Calculated properties

DFT (r2SCAN) predicts that AgZn3 (Pmm2) has a volume of 14.9 Å³ per atom. DFT (r2SCAN) predicts that Cu3GaS4 (P-43m) has a volume of 17.9 Å³ per atom.